DFT results

compound & space group & system & method & remark & result \\
\hline
Sr$_2$Ni$_3$ & P$\bar{3}$m1, #164 & - & SevenNet-l3i5 (machine-learned potential) & - & elastic modulus C$_{44}$ 10.17 GPa; Poisson's ratio ν$_H$ in the Hill approximation 0.329 \\
Rb$_3$SeO$_4$F & I4/mcm, #140 & - & SevenNet-0 (machine-learned potential) & - & elastic modulus C$_{44}$ 16.33 GPa; Poisson's ratio ν$_H$ in the Hill approximation 0.272; longitudinal acoustic velocity (polycrystalline average) 3.272 km/s; transverse acoustic velocity v$_T$ in polycrystalline form 1.833 km/s; Debye characteristic temperature from elastic data 222.2 K \\
Hg$_3$S$_2$Se & R3m, #160 & - & Stillinger-Weber (force field) & - & elastic modulus C$_{44}$ 20.00 GPa; Poisson's ratio ν$_H$ in the Hill approximation 0.341; longitudinal acoustic velocity (polycrystalline average) 3.410 km/s; transverse acoustic velocity v$_T$ in polycrystalline form 1.676 km/s; Debye characteristic temperature from elastic data 188.9 K \\
Sc$_5$IrGa$_2$ & I4/mmm, #139 & - & MACE-MPA-0 (machine-learned potential) & - & elastic modulus C$_{44}$ 30.51 GPa; Poisson's ratio ν$_H$ in the Hill approximation 0.361; longitudinal acoustic velocity (polycrystalline average) 4.545 km/s; transverse acoustic velocity v$_T$ in polycrystalline form 2.119 km/s; Debye characteristic temperature from elastic data 264.8 K \\
Al$_5$N$_2$As$_2$Sb & R3m, #160 & - & PET-OMAD-S (machine-learned potential) & - & elastic modulus C$_{44}$ 32.02 GPa; Poisson's ratio ν$_H$ in the Hill approximation 0.335; longitudinal acoustic velocity (polycrystalline average) 5.383 km/s; transverse acoustic velocity v$_T$ in polycrystalline form 2.684 km/s; Debye characteristic temperature from elastic data 341.1 K \\
Co$_2$Ag$_3$ & R$\bar{3}$m, #166 & - & SevenNet-l3i5 (machine-learned potential) & - & elastic modulus C$_{44}$ 31.10 GPa; Poisson's ratio ν$_H$ in the Hill approximation 0.361; longitudinal acoustic velocity (polycrystalline average) 4.604 km/s; transverse acoustic velocity v$_T$ in polycrystalline form 2.150 km/s; Debye characteristic temperature from elastic data 290.9 K \\
Mg$_2$ZrSiO$_6$ & R3, #146 & - & MACE-MPA-0 (machine-learned potential) & - & elastic modulus C$_{44}$ 99.08 GPa; Poisson's ratio ν$_H$ in the Hill approximation 0.270; longitudinal acoustic velocity (polycrystalline average) 8.580 km/s; transverse acoustic velocity v$_T$ in polycrystalline form 4.813 km/s; Debye characteristic temperature from elastic data 731.6 K \\
Fe$_4$CoAs$_4$ & I4/m, #87 & - & MACE-MPA-0 (machine-learned potential) & - & elastic modulus C$_{44}$ 62.56 GPa; Poisson's ratio ν$_H$ in the Hill approximation 0.260; longitudinal acoustic velocity (polycrystalline average) 4.125 km/s; transverse acoustic velocity v$_T$ in polycrystalline form 2.348 km/s; Debye characteristic temperature from elastic data 321.3 K \\
Sc2Ni3MnGe4 & P-4m2 & - & MACE-MPA-0 (machine-learned potential) & - & elastic modulus C$_{44}$ 47.64 GPa; Poisson's ratio ν$_H$ in the Hill approximation 0.356; longitudinal acoustic velocity (polycrystalline average) 5.017 km/s; transverse acoustic velocity v$_T$ in polycrystalline form 2.370 km/s; Debye characteristic temperature from elastic data 318.6 K \\
HfRh$_4$In$_2$Si & P4/mmm, #123 & - & MACE-MPA-0 (machine-learned potential) & - & elastic modulus C$_{44}$ 51.37 GPa; Poisson's ratio ν$_H$ in the Hill approximation 0.368; longitudinal acoustic velocity (polycrystalline average) 4.649 km/s; transverse acoustic velocity v$_T$ in polycrystalline form 2.123 km/s; Debye characteristic temperature from elastic data 283.1 K \\
Y$_2$GeC & P6$_3$/mmc, #194 & - & SevenNet-l3i5 (machine-learned potential) & - & elastic modulus C$_{44}$ 52.05 GPa; Poisson's ratio ν$_H$ in the Hill approximation 0.272; longitudinal acoustic velocity (polycrystalline average) 5.143 km/s; transverse acoustic velocity v$_T$ in polycrystalline form 2.878 km/s; Debye characteristic temperature from elastic data 346.9 K \\
Y2CN2O2 & P63/mmc & - & MACE-MPA-0 (machine-learned potential) & - & elastic modulus C$_{44}$ 30.39 GPa; Poisson's ratio ν$_H$ in the Hill approximation 0.353 \\
TiMnAu$_4$Zn$_2$ & P4/mmm, #123 & - & PET-OMat-S (machine-learned potential) & - & elastic modulus C$_{44}$ 52.41 GPa; Poisson's ratio ν$_H$ in the Hill approximation 0.423; longitudinal acoustic velocity (polycrystalline average) 3.332 km/s; transverse acoustic velocity v$_T$ in polycrystalline form 1.217 km/s; Debye characteristic temperature from elastic data 161.8 K \\
TiZnMg$_2$ & P4/mmm, #123 & - & SevenNet-l3i5 (machine-learned potential) & - & elastic modulus C$_{44}$ 40.60 GPa; Poisson's ratio ν$_H$ in the Hill approximation 0.312; longitudinal acoustic velocity (polycrystalline average) 5.204 km/s; transverse acoustic velocity v$_T$ in polycrystalline form 2.720 km/s; Debye characteristic temperature from elastic data 343.9 K \\
KIrS$_2$ & P$\bar{3}$m1, #164 & - & SevenNet-0 (machine-learned potential) & - & elastic modulus C$_{44}$ 20.80 GPa; Poisson's ratio ν$_H$ in the Hill approximation 0.309; longitudinal acoustic velocity (polycrystalline average) 3.996 km/s; transverse acoustic velocity v$_T$ in polycrystalline form 2.101 km/s; Debye characteristic temperature from elastic data 252.7 K \\
Ag$_2$MnGeSe$_4$ & I$\bar{4}$2m, #121 & - & PET-OMat-S (machine-learned potential) & - & elastic modulus C$_{44}$ 21.46 GPa; Poisson's ratio ν$_H$ in the Hill approximation 0.353; longitudinal acoustic velocity (polycrystalline average) 3.654 km/s; transverse acoustic velocity v$_T$ in polycrystalline form 1.740 km/s; Debye characteristic temperature from elastic data 196.5 K \\
B4P2AsSb & P3m1 & - & DFT (PBEsol) & - & elastic modulus C$_{44}$ 100.2 GPa; Poisson's ratio ν$_H$ in the Hill approximation 0.184; Vickers hardness predicted by an empirical model 16.97 GPa; longitudinal acoustic velocity (polycrystalline average) 7.936 km/s; transverse acoustic velocity v$_T$ in polycrystalline form 4.939 km/s; Debye characteristic temperature from elastic data 679.0 K \\
Pd$_3$Al & P6$_3$/mmc, #194 & - & MACE-MPA-0 (machine-learned potential) & - & elastic modulus C$_{44}$ 9.30 GPa; Poisson's ratio ν$_H$ in the Hill approximation 0.423 \\
TaMoCo$_4$ & P$\bar{3}$m1, #164 & - & r2SCAN meta-GGA & - & elastic modulus C$_{44}$ 69.58 GPa; Poisson's ratio ν$_H$ in the Hill approximation 0.335; longitudinal acoustic velocity (polycrystalline average) 5.299 km/s; transverse acoustic velocity v$_T$ in polycrystalline form 2.639 km/s; Debye characteristic temperature from elastic data 379.1 K \\
W2Cu5Pt7Au2 & I-42m & - & PET-OMat-S (machine-learned potential) & - & elastic modulus C$_{44}$ 58.10 GPa; Poisson's ratio ν$_H$ in the Hill approximation 0.382; longitudinal acoustic velocity (polycrystalline average) 3.967 km/s; transverse acoustic velocity v$_T$ in polycrystalline form 1.731 km/s; Debye characteristic temperature from elastic data 236.8 K \\
TaW$_5$Mo$_4$ & P4/mmm, #123 & - & EAM (force field) & - & elastic modulus C$_{44}$ 130.6 GPa; Poisson's ratio ν$_H$ in the Hill approximation 0.300; longitudinal acoustic velocity (polycrystalline average) 5.463 km/s; transverse acoustic velocity v$_T$ in polycrystalline form 2.918 km/s; Debye characteristic temperature from elastic data 384.6 K \\
Pb$_3$ZnSTe$_3$ & R3m, #160 & - & DFT-LDA & - & elastic modulus C$_{44}$ -0.88 GPa \\
Cd3Hg2ZnSe6 & P3m1 & - & DFT (PBEsol) & - & elastic modulus C$_{44}$ 13.40 GPa; Poisson's ratio ν$_H$ in the Hill approximation 0.368; longitudinal acoustic velocity (polycrystalline average) 3.379 km/s; transverse acoustic velocity v$_T$ in polycrystalline form 1.542 km/s; Debye characteristic temperature from elastic data 171.6 K \\
RuGa2Al6 & P-62m & - & MACE-MPA-0 (machine-learned potential) & - & elastic modulus C$_{44}$ 28.33 GPa; Poisson's ratio ν$_H$ in the Hill approximation 0.367; longitudinal acoustic velocity (polycrystalline average) 5.254 km/s; transverse acoustic velocity v$_T$ in polycrystalline form 2.407 km/s; Debye characteristic temperature from elastic data 320.9 K \\
Ta$_4$Ni & I4/m, #87 & - & MACE-MPA-0 (machine-learned potential) & - & elastic modulus C$_{44}$ 46.78 GPa; Poisson's ratio ν$_H$ in the Hill approximation 0.397; longitudinal acoustic velocity (polycrystalline average) 3.910 km/s; transverse acoustic velocity v$_T$ in polycrystalline form 1.615 km/s; Debye characteristic temperature from elastic data 212.9 K \\
TaCo2Al5 & I4/mmm & - & PET-OMat-S (machine-learned potential) & - & elastic modulus C$_{44}$ 101.7 GPa; Poisson's ratio ν$_H$ in the Hill approximation 0.228; longitudinal acoustic velocity (polycrystalline average) 6.392 km/s; transverse acoustic velocity v$_T$ in polycrystalline form 3.793 km/s; Debye characteristic temperature from elastic data 520.4 K \\
Mn$_5$Fe$_2$Pt$_3$ & P4/mmm, #123 & - & PET-OMat-S (machine-learned potential) & doubtful: it relaxed to a cell whose proportions differ from the given one's by over 8% & elastic modulus C$_{44}$ 96.49 GPa; Poisson's ratio ν$_H$ in the Hill approximation 0.308; longitudinal acoustic velocity (polycrystalline average) 4.001 km/s; transverse acoustic velocity v$_T$ in polycrystalline form 2.105 km/s; Debye characteristic temperature from elastic data 293.3 K \\
LaPtAuGa$_2$ & P4/nmm, #129 & - & PET-MAD-S 1.6 (machine-learned potential) & - & elastic modulus C$_{44}$ 27.43 GPa; Poisson's ratio ν$_H$ in the Hill approximation 0.393; longitudinal acoustic velocity (polycrystalline average) 3.424 km/s; transverse acoustic velocity v$_T$ in polycrystalline form 1.436 km/s; Debye characteristic temperature from elastic data 177.5 K \\
Pd12NiSn3 & P4/mmm & - & MACE-MPA-0 (machine-learned potential) & - & elastic modulus C$_{44}$ 72.50 GPa; Poisson's ratio ν$_H$ in the Hill approximation 0.339; longitudinal acoustic velocity (polycrystalline average) 4.454 km/s; transverse acoustic velocity v$_T$ in polycrystalline form 2.198 km/s; Debye characteristic temperature from elastic data 291.0 K \\
Sc$_2$AuAl & P4/mmm, #123 & at the lattice parameters of Sc$_2$AuIn & PET-MAD-S 1.6 (machine-learned potential) & - & elastic modulus C$_{44}$ 46.14 GPa; Poisson's ratio ν$_H$ in the Hill approximation 0.282; longitudinal acoustic velocity (polycrystalline average) 4.192 km/s; transverse acoustic velocity v$_T$ in polycrystalline form 2.309 km/s; Debye characteristic temperature from elastic data 277.9 K \\
Co$_5$Pt$_2$PdNi$_2$ & P4/mmm, #123 & - & MACE-MPA-0 (machine-learned potential) & - & elastic modulus C$_{44}$ 133.1 GPa; Poisson's ratio ν$_H$ in the Hill approximation 0.290; longitudinal acoustic velocity (polycrystalline average) 5.370 km/s; transverse acoustic velocity v$_T$ in polycrystalline form 2.919 km/s; Debye characteristic temperature from elastic data 416.8 K \\
Co$_3$Zn$_2$Pb & P$\bar{3}$m1, #164 & - & PET-OMat-S (machine-learned potential) & - & elastic modulus C$_{44}$ 48.29 GPa; Poisson's ratio ν$_H$ in the Hill approximation 0.339; longitudinal acoustic velocity (polycrystalline average) 4.496 km/s; transverse acoustic velocity v$_T$ in polycrystalline form 2.218 km/s; Debye characteristic temperature from elastic data 311.2 K \\